Computed values

Calculations on In3BiS4 [Cc] with HSE06+D3 yield an enthalpy of formation of -0.50 eV per atom.

With r²SCAN+U, we obtain for the (111) surface of YCrGeO5 [Pbam] a specific surface energy of 1.64 J/m2.